| Crystal | Space group | Case | Method | Result |
|---|---|---|---|---|
| NpAlGa | No. 191 | m/n superlattice, m = 1, n = 1 | r2SCAN-L | density of states within about 0.4 eV of the Fermi level 1.117 states/eV per atom; spin polarisation near the Fermi level 29.82 %; largest spin moment on one atom 3.751 μB |
| HfZrAl3 | No. 5 | m/n superlattice, m = 4, n = 4 | r2SCAN | density of states within about 0.4 eV of the Fermi level 0.492 states/eV per atom |